InGaZnO4 with an amorphous structure (defect-free, quenched sample 8) was studied in HSE06 ΔSCF on r2SCAN geometries (remark: such values missed their lab check; a learned potential made the glass), where its change in the mean binding-energy difference O 1s less In 3d (relative to crystalline In2O3) equals 0.19 eV, its change in the mean binding-energy difference O 1s less Ga 2p (relative to crystalline β-Ga2O3) equals -0.16 eV and its change in the mean binding-energy difference O 1s less Zn 2p (relative to crystalline ZnO) equals -0.19 eV.